{"compound": "orthorhombic tricopper germanide", "system": "(100) surface, 10.4 Å film", "measured": "Cu3Ge (Pmmn): work function 4.47 eV (epitaxial film on sapphire, average value, Kelvin probe force microscopy)", "method": "PBEsol", "work function Φ [eV]": 4.84}